* Rb3KCl4 [Pm-3m]: PBEsol extraordinary minus ordinary refractive index 0.000
* K8TeSe3 [Pm-3m]: PBEsol extraordinary minus ordinary refractive index 0.000
* rock-salt MgSe [Fm-3m]: LDA extraordinary minus ordinary refractive index 0.000
* Ba3SrCl8 [Pm-3m]: PBEsol extraordinary minus ordinary refractive index 0.000